* a-SiO$_{2}$ (4.1 OH/nm²), reaction O-H* + Si(NCO)4 → O-Si(NCO)3* + HNCO at a full inhibitor layer of (dimethylamino)trimethylsilane (bound by SiMe3(NMe2) + H* → SiC3H9* + C2H7N; 2.8 per nm²), 1.45 nm² cell: r2SCAN+rVV10 (remark: not checked against measurements; one patch of a glass that a learned potential made; the slab has a lower form) apparent activation energy relative to the separated reactants 1.90 eV, barrier height measured from the adsorbed state 2.69 eV, change in transition-state energy on inhibition, inhibited minus uninhibited, most favourable site on each surface 1.67 eV, energy change of reaction from isolated reactants to adsorbed products -0.12 eV, overall energy change of reaction from isolated reactants to isolated products 0.30 eV
* bare TiN(100), bis(ethylcyclopentadienyl)ruthenium adsorbed on a full inhibitor layer of 1-octanethiol (bound by OctSH → C8H17S* + ½ H2; 5.6 per nm²), less one molecule per cell,, 1.78 nm² cell: r2SCAN+rVV10 (remark: the reference layer relaxed to a lower form) nearest-neighbor distance from the molecule's C to inhibitor H 2.55 Å, z-position of the precursor Ru relative to the top heavy atom of the undisturbed layer 2.5 Å, sum of the Bader net atomic charges over the adsorbed molecule 0.01 e
* a-HfO$_{2}$ (6.7 OH/nm²), reaction O-H* + Hf(NMe2)4 → O-Hf(NMe2)3* + HNMe2 (Hf(NMe2)4 = tetrakis(dimethylamido)hafnium) at a full inhibitor layer of 1,2-ethanedithiol (bound by ethanedithiol + OH* → C2H5S2* + H2O; 3.3 per nm²), less one molecule per cell,, 1.19 nm² cell, gas at 10 Pa: transition-state theory on ωB97M-V//r2SCAN+rVV10 (remark: not checked against measurements; from a constrained structure, not a true saddle; one patch of a glass that a learned potential made; with estimated vibrations) log10 of the site-normalized net reaction rate in s⁻¹ at 150 °C, with competing channels neglected 4.1, log10 of the site-normalized net reaction rate in s⁻¹ at 250 °C, with competing channels neglected 4.1, log10 of the site-normalized net reaction rate in s⁻¹ at 350 °C, with competing channels neglected 4.0
* bare Ru(10$\bar{1}$0) surface, reaction Ru(EtCp)2 → C14H17Ru* + H* (by C-H scission; Ru(EtCp)2 = bis(ethylcyclopentadienyl)ruthenium), 0.92 nm² cell: r2SCAN+rVV10 (remark: not checked against measurements; its electronic state is in doubt; r2SCAN+rVV10's magnetism here may be an artefact) energy change of reaction from isolated reactants to adsorbed products -4.17 eV
* bare Cu(111), reaction [C6H6N]* + HfCp2Me2 → Me* + [C6H6N]Hf(C5H5)2Me (HfCp2Me2 = bis(cyclopentadienyl)dimethylhafnium) at a full inhibitor layer of aniline (bound by aniline → C6H6N* + ½ H2; 5.4 per nm²), 1.48 nm² cell: rev-vdW-DF2//r2SCAN+rVV10 (remark: not checked against measurements; a higher saddle may lie on the way; a surface atom is drawn up, over an unknown barrier; an inhibitor lifts off the surface, over an unknown barrier; includes a rearrangement of the surface; the top may be a constrained point on the way into the layer) apparent activation energy relative to the separated reactants 1.22 eV
* bare W(110) surface, MoCl5 adsorbed on a full inhibitor layer of CF3C2H4SH (bound by CF3C2H4SH → C3H4SF3* + ½ H2; 6.1 per nm²), less one molecule per cell,, 1.48 nm² cell: optB88-vdW//r2SCAN+rVV10 (remark: not checked against measurements; it binds more strongly between the inhibitors; the reference layer relaxed to a lower form) energy of molecular adsorption, with negative values meaning bound -0.65 eV
* native oxide of tungsten, modeled as amorphous WO$_{3}$ with 4.1 OH per nm², reaction O-H* + Mo(MeCp)(CO)2(NO) → O-Mo(CO)2(NO)* + MeCpH (Mo(MeCp)(CO)2(NO) = dicarbonyl(methylcyclopentadienyl)(nitrosyl)molybdenum), 1.46 nm² cell: HSE06-D3(BJ)//r2SCAN+rVV10 (remark: not checked against measurements; one patch of a glass that a learned potential made) energy change of reaction from isolated reactants to adsorbed products -0.70 eV, overall energy change of reaction from isolated reactants to isolated products -0.07 eV, energy cost of desorbing the volatile by-product 0.63 eV
* bare Mo(110) surface, reaction Mo(CO)6 → Mo(CO)5* + CO* at a full inhibitor layer of N,N-dimethylaniline (bound by PhNMe2 → C8H10N* + ½ H2; 2.0 per nm²), less one molecule per cell,, 1.54 nm² cell, gas at 10 Pa: transition-state theory on optB88-vdW//r2SCAN+rVV10 (remark: not checked against measurements; an unconfirmed saddle; with estimated vibrations) Arrhenius activation energy referenced to the adsorbed state at 250 °C 0.36 eV, log10 k$_{fwd}$ (k$_{fwd}$ in s⁻¹, adsorbed reactant) at 250 °C 9.7, lg(k$_{rev}$/s⁻¹), T = 250 °C 7.4, log10(forward TOF / s⁻¹) at 250 °C, without the back reaction 4.2